Calculated properties

Formula; Space group; System; Method; Remark; Result
Ti3SiO; Cmcm; germanium incorporated on the silicon sublattice (Ge_Si), site fraction 1/6; r2SCAN+rVV10; -; electronic density of states near the Fermi level (within about 0.4 eV) 0.470 states/eV per atom
In3S4; I41/amd; sodium incorporated on the indium sublattice (Na_In) (6-fold site), site fraction 1/12; DFT-r2SCAN; -; electronic density of states near the Fermi level (within about 0.4 eV) 0.199 states/eV per atom
Zr2Pd2Cu2GaAl; P-4m2; -; optPBE-vdW; -; electronic density of states near the Fermi level (within about 0.4 eV) 0.418 states/eV per atom
CaFe6Ge6; P6/mmm; platinum incorporated on the iron sublattice (Pt_Fe), site fraction 1/18; DFT-PBEsol; doubtful; "electronic density of states near the Fermi level (within about 0.4 eV) 0.741 states/eV per atom; spin polarization ratio near the Fermi energy -3.71 %; M_tot per cell 1.065 Bohr magnetons; maximum site-projected spin moment 1.727 Bohr magnetons"
La2PTe; R-3m; neutral hydrogen interstitial defect (H_i), 28 atoms per supercell; OFR2; -; electronic density of states near the Fermi level (within about 0.4 eV) 0.390 states/eV per atom
TaNb6C3N4; Cm; fluorine incorporated on the nitrogen sublattice (F_N) (site 4 of 4), site fraction 1/12; DFT-r2SCAN; -; electronic density of states near the Fermi level (within about 0.4 eV) 0.412 states/eV per atom
Sc2Mn3Al; R-3m; neutral manganese monovacancy (V_Mn), 24 atoms per supercell; HSEsol; -; electronic density of states near the Fermi level (within about 0.4 eV) 0.581 states/eV per atom
TiRhPtZn; I-4m2; manganese incorporated on the rhodium sublattice (Mn_Rh), x_Mn = 20%; r2SCAN+rVV10; -; "electronic density of states near the Fermi level (within about 0.4 eV) 0.406 states/eV per atom; spin polarization ratio near the Fermi energy -10.38 %; M_tot per cell 3.109 Bohr magnetons; maximum site-projected spin moment 3.762 Bohr magnetons"
Ga3Al3NAs5; Pm; neutral gallium on the aluminum site (Ga_Al) (next to 1 N), 24 atoms per supercell; DFT-HSE06; -; electronic density of states near the Fermi level (within about 0.4 eV) 0.008 states/eV per atom
La3PdCu3; Imm2; neutral Cu-on-La antisite (12-fold site), 35-atom cell; vdW-DF3-opt2; -; electronic density of states near the Fermi level (within about 0.4 eV) 0.792 states/eV per atom
Nb3Ir; Pm-3n; Ga substituting for Ir, 1 in 8; r2SCAN+SOC; -; electronic density of states near the Fermi level (within about 0.4 eV) 0.710 states/eV per atom
Ni3Al8; C2/m; gold incorporated on the nickel sublattice (Au_Ni) (next to 12 Al), site fraction 1/9; DFT-r2SCAN; -; electronic density of states near the Fermi level (within about 0.4 eV) 0.451 states/eV per atom
Nb3WSi2C6; P3m1; -; vdW-DF-cx; -; electronic density of states near the Fermi level (within about 0.4 eV) 0.456 states/eV per atom
LiPd2; Fd-3m; -; DFT-PBEsol; -; electronic density of states near the Fermi level (within about 0.4 eV) 0.439 states/eV per atom
CoFe; Pm-3m; beryllium incorporated on the iron sublattice (Be_Fe), site fraction 1/16; DFT-r2SCAN; -; "electronic density of states near the Fermi level (within about 0.4 eV) 0.374 states/eV per atom; spin polarization ratio near the Fermi energy -33.62 %; M_tot per cell 71.56 Bohr magnetons; maximum site-projected spin moment 2.970 Bohr magnetons"
ZrAuAl2; P4/mmm; neutral gold monovacancy (V_Au), 32 atoms per supercell; rMS-RPBEl; -; electronic density of states near the Fermi level (within about 0.4 eV) 0.446 states/eV per atom
La5YAs6; C2/m; neutral yttrium self-interstitial (Y_i), 36 atoms per supercell; MS1; -; electronic density of states near the Fermi level (within about 0.4 eV) 0.234 states/eV per atom
SrRh2P2; I4/mmm; arsenic incorporated on the phosphorus sublattice (As_P), site fraction 1/10; v2-sregTM; -; electronic density of states near the Fermi level (within about 0.4 eV) 0.652 states/eV per atom
Y4Rh3Au; P4/mmm; neutral yttrium monovacancy (V_Y) (8-fold site), 32 atoms per supercell; mTASK; -; electronic density of states near the Fermi level (within about 0.4 eV) 0.480 states/eV per atom
Ba2SrAg; R3m; neutral Sr vacancy, 28-atom cell; HSEsol; -; electronic density of states near the Fermi level (within about 0.4 eV) 1.049 states/eV per atom
MnRuCoGa; F-43m; aluminum incorporated on the gallium sublattice (Al_Ga), site fraction 1/8; DFT-r2SCAN; -; "electronic density of states near the Fermi level (within about 0.4 eV) 0.814 states/eV per atom; spin polarization ratio near the Fermi energy 58.14 %; M_tot per cell 25.98 Bohr magnetons; maximum site-projected spin moment 3.216 Bohr magnetons"
La5Ge2Sb; Fmmm; -; HISS; -; electronic density of states near the Fermi level (within about 0.4 eV) 0.945 states/eV per atom
Zr4HfWPd2Si8; Cm; -; DFT-r2SCAN; doubtful: the cells may differ in a second way, such as a distortion that only some of them made, so their differences needn't come from the stated change; "electronic density of states near the Fermi level (within about 0.4 eV) 0.433 states/eV per atom; Zr2HfPdSi4–Zr2WPdSi4 mixing energy (Pm endmembers as reference) 30.77 meV per atom"
Pt5Al3; Pbam; palladium incorporated on the platinum sublattice (Pd_Pt) (next to 5 Al and 7 Pt), site fraction 1/20; optB88-vdW; -; electronic density of states near the Fermi level (within about 0.4 eV) 0.290 states/eV per atom